DFT results

formula	symmetry	functional	remark	energy of formation [eV per atom]
Hg$_{4}$Zn$_{4}$Se$_{3}$S$_{5}$	P1, no. 1	r²SCAN	-	-0.58
InTa$_{3}$B$_{8}$	P6/mmm, no. 191	r²SCAN	-	-0.44
In3NP2	P63mc	PBEsol	-	0.02
Au$_{5}$In	P$\bar{6}$2m, no. 189	LDA	-	-0.10
TiAl$_{5}$	R$\bar{3}$c, no. 167	PBEsol	-	-0.21
CdIn$_{4}$P$_{4}$Se	R3m, no. 160	SevenNet-0 (machine-learned potential)	-	-0.29
TiRh$_{2}$Pd	P4/mmm, no. 123	HSE06	-	-0.74
ScPdAgZn	F$\bar{4}$3m, no. 216	HSE06	-	-0.57
AlYGaSn	Pmmm	vdW-DF3-opt2	doubtful: it includes the strain energy of another functional's geometry	-0.49
CaAl2La	Fm-3m	BLYP	-	-0.38
TiBiS$_{2}$	P$\bar{6}$m2, no. 187	rSCAN	-	-1.08
KMgTeI	P3m1, no. 156	PET-OMAD-S (machine-learned potential)	-	-1.14
Mg$_{4}$Co	I4/m, no. 87	WC	-	0.09
Mg$_{3}$Pd$_{3}$In	R$\bar{3}$m, no. 166	PBEsol	-	-0.59
BaInAu$_{2}$Zn	I$\bar{4}$m2, no. 119	optB86b-vdW	-	-0.53
NaPbTlBr6	P312	SevenNet-l3i5+D3(BJ) (machine-learned potential)	-	-1.06